Calculated properties

DFT (PBEsol) predicts that MgZrNi4 in F-43m has a bulk modulus K of 169 GPa.
DFT (PBEsol) predicts that Pb2SnZnTe4 in Pm (remark: doubtful) has a mean high-frequency relative permittivity of 13.98 and a long-wavelength refractive index n_∞ averaged over polarisation directions of 3.739.
DFT (r2SCAN) predicts that Ba2RhVO6 in Fm-3m (remark: doubtful) has a hole effective mass m_h* harmonically averaged over directions of 2.192 m₀.
PBEsol+D3 gives Ca2AgCuP2 in P-6m2 an electronic density of states near the Fermi level (within about 0.2 eV) of 0.152 states/eV per atom.
DFT (r2SCAN) predicts that TiNb2N in P4/nmm has a D_calc of 7.306 g/cm^3, a mean NN distance of 2.220 Å, a lattice parameter a of 3.140 Å, a lattice constant c of 11.42 Å and a ⟨d_NN⟩ (Ti site, 5-fold coordination) of 2.179 Å.
r2SCAN+rVV10 predicts that ZrAu2 in I4/mmm has a computed bandgap energy of 0.00 eV.
HSE12s predicts that Zr4N in Cmmm has a computed bandgap energy of 0.00 eV.
DFT (r2SCAN) predicts that NaTl2InBr4 in P2/m has a formation energy from the elements of -1.19 eV/atom.
HSE06+BSE predicts that K2HOCl in P21/m has a binding energy of the lowest Q = 0 exciton of 1.326 eV, an E_opt (first bright exciton) of 4.186 eV and a n_BSE(589 nm) of 1.682.
DFT (PBEsol) gives Au2Ag8InSb in C2/m (under 5 GPa pressure) a volume per atom of 17.0 Å³/atom.
MS2 gives NiCu3Mg2 in P-3m1 (at the lattice parameters of NiCu3Al2) a computed bandgap energy of 0.00 eV.
hybrid DFT (HSE06) predicts that Al4NPAs2 in P-42m (+2% biaxial strain in the (001) plane, other dimensions held) has a mean NN distance of 2.181 Å, a smallest first-neighbour distance of nitrogen of 2.035 Å and a first-shell N bond distance (max.) of 2.035 Å.